Computed values

Calculations on NiPt2Pd3Fe2 (Amm2) (ε_[010] = -1.5%, uniaxial) with PBEsol yield a distance from iron to the furthest atom in its first coordination sphere of 2.773 Å and a mean ε_trans of 0.483 %.
Calculations on Cu2Pd8Fe (C2/m) (biaxially strained by -2% in the (001) plane) with PBEsol yield a distance from iron to the furthest atom in its first coordination sphere of 2.743 Å and a strain perpendicular to the (001) plane of 2.204 %.
Calculations on AlFe5Ti6 (Immm) with r2SCAN yield a distance from iron to the furthest atom in its first coordination sphere of 2.992 Å.
With PBEsol, we obtain for Sn4Fe3 (C2/m) (at 1.5 GPa) a distance from iron to the furthest atom in its first coordination sphere of 2.797 Å and a relative change in volume ΔV/V_0 of -1.377 %.
With PBEsol, we obtain for FeCoPtNi (Pmmm) (+1.5% uniaxial strain along [010]) a distance from iron to the furthest atom in its first coordination sphere of 2.592 Å and a mean ε_trans of -0.544 %.
With r2SCAN, we obtain for beta-BFO (Pnma) (remark: not the ground state) a distance from iron to the furthest atom in its first coordination sphere of 2.051 Å.
Calculations on C4H16Cl4FeN2 (P21/c) (at 2 GPa) with r2SCAN+D3(BJ) yield a distance from iron to the furthest atom in its first coordination sphere of 2.310 Å and a relative change in volume ΔV/V_0 of -12.12 %.
Calculations on FePt5 (C2/m) (-1% biaxial strain in the (100) plane) with PBEsol yield a distance from iron to the furthest atom in its first coordination sphere of 2.720 Å and a strain perpendicular to the (100) plane of 1.240 %.
With PBEsol, we obtain for FePtNi14 (Amm2) a distance from iron to the furthest atom in its first coordination sphere of 2.504 Å.
Calculations on Ni3PtFe3Mn (Imm2) with r2SCAN yield a distance from iron to the furthest atom in its first coordination sphere of 2.629 Å.
With PBEsol, we obtain for Fe5CoGa2 (Pbam) (-1% uniaxial strain along [100]) a distance from iron to the furthest atom in its first coordination sphere of 2.584 Å and a mean ε_trans of 0.363 %.
Calculations on Fe3O4 (Cmcm) (at 15 GPa) with r2SCAN (remark: not the ground state) yield a distance from iron to the furthest atom in its first coordination sphere of 2.101 Å and a relative change in volume ΔV/V_0 of -5.889 %.
With r2SCAN, we obtain for HFeOSe (Pm) (biaxially strained by -1% in the (010) plane) a distance from iron to the furthest atom in its first coordination sphere of 2.038 Å and a strain perpendicular to the (010) plane of 0.502 %.
Calculations on Ni5Pd2Fe2 (C2/m) (biaxially strained by -1.5% in the (010) plane) with PBEsol yield a distance from iron to the furthest atom in its first coordination sphere of 2.690 Å and a strain perpendicular to the (010) plane of 1.940 %.
With r2SCAN, we obtain for ordered Fe2Si1.5Ge1.5 (C222) (ε_[001] = -1.5%, uniaxial) a distance from iron to the furthest atom in its first coordination sphere of 2.938 Å and a mean ε_trans of 0.359 %.
With PBEsol, we obtain for InCo6Fe5 (Immm) a distance from iron to the furthest atom in its first coordination sphere of 2.876 Å.
Calculations on Fe9Ge (C2/m) (ε_[001] = +1.6%, uniaxial) with PBEsol yield a distance from iron to the furthest atom in its first coordination sphere of 2.914 Å and a mean ε_trans of -0.316 %.
With r2SCAN, we obtain for CoFeY2Ge4 (C2) (biaxially strained by +2.25% in the (001) plane) a distance from iron to the furthest atom in its first coordination sphere of 2.390 Å and a strain perpendicular to the (001) plane of -2.444 %.
Calculations on Ti5MoFe6 (Immm) with PBEsol yield a distance from iron to the furthest atom in its first coordination sphere of 2.537 Å.
Calculations on Ni3Pd2Fe2 (C2/m) (biaxially strained by -0.8% in the (001) plane) with PBEsol yield a distance from iron to the furthest atom in its first coordination sphere of 2.673 Å and a strain perpendicular to the (001) plane of 0.859 %.
Calculations on Ni8Fe2Mn (C2/m) (ε_[100] = +1.2%, uniaxial) with PBEsol yield a distance from iron to the furthest atom in its first coordination sphere of 2.538 Å and a mean ε_trans of -0.372 %.
Calculations on Co3FeTi12 (C2/m) (biaxially strained by -3% in the (001) plane) with r2SCAN yield a distance from iron to the furthest atom in its first coordination sphere of 2.756 Å and a strain perpendicular to the (001) plane of 2.933 %.
Calculations on SrFeN2 (Cmce) with r2SCAN yield a distance from iron to the furthest atom in its first coordination sphere of 1.874 Å.
With HSE06+D3, we obtain for C5FeO5 (C2/c) (biaxially strained by -2% in the (001) plane) a distance from iron to the furthest atom in its first coordination sphere of 1.797 Å and a strain perpendicular to the (001) plane of 1.899 %.